PET-OMAD-S (machine-learned potential) gives V6C3N2 (C2/m) a bulk modulus B0 of 256 GPa.
PBEsol predicts that Fe3Co4Ge (P4/mmm) has a bulk modulus B0 of 211 GPa.
HSE06 gives IrCuMg4 (P4/mmm) a bulk modulus B0 of 52 GPa.
LDA predicts that Cs3K2AgSb2 (R-3m) has a bulk modulus B0 of 19 GPa.
PET-OMAD-S (machine-learned potential) predicts that K2CdCl4 (C2/m) has a bulk modulus B0 of 16 GPa.
PET-OMAD-S (machine-learned potential) predicts that Mg3YZn4 (P4/mmm) has a bulk modulus B0 of 56 GPa.
PET-OMat-S (machine-learned potential) gives RbCuS (P6_3/mmc) a bulk modulus B0 of 40 GPa.
PBEsol predicts that SrNiSi2 (R3m) has a bulk modulus B0 of 85 GPa.
LDA gives MgSiF6 (Fm-3m) a bulk modulus B0 of 99 GPa.
PET-MAD-S 1.6 (machine-learned potential) gives Y6P3TeSe2 (C2/m) a bulk modulus B0 of 65 GPa.
PBEsol predicts that Mg2Ta2O7 (Fd-3m) has a bulk modulus B0 of 144 GPa.
SevenNet-l3i5 (machine-learned potential) gives Ti2SiC (P4/mmm) a bulk modulus B0 of 154 GPa.
MACE-MPA-0+D3(BJ) (machine-learned potential) predicts that Pb2AuI7 (P-1) has a bulk modulus B0 of 15 GPa.
Stillinger-Weber (force field) predicts that Cd3Hg3Se2Te2S2 (Cm) has a bulk modulus B0 of 52 GPa.
MACE-MPA-0 (machine-learned potential) gives LiBa2RuO6 (Fm-3m) a bulk modulus B0 of 86 GPa.
PBEsol gives Al3PAs2 (P3m1) a bulk modulus B0 of 77 GPa.
PBEsol gives Pb6S5Te (C2/m) a bulk modulus B0 of 56 GPa.
PBEsol gives Ba2SrAl2As4 (C2/m) a bulk modulus B0 of 42 GPa.
PET-OMat-S (machine-learned potential) gives Ba4Tl3InAs4 (Cm) a bulk modulus B0 of 29 GPa.
PBEsol predicts that In3Zn2Sn (P4/mmm) has a bulk modulus B0 of 52 GPa.
SevenNet-l3i5 (machine-learned potential) predicts that TiTaRe2 (Pmmm) has a bulk modulus B0 of 250 GPa.
r2SCAN gives RhAuAg4 (Pmmm) a bulk modulus B0 of 126 GPa.
PET-OMAD-S (machine-learned potential) predicts that Nb3C2 (R3m) has a bulk modulus B0 of 207 GPa.
rVV10 gives Au2AsPSe8 (P1) a bulk modulus B0 of 19 GPa.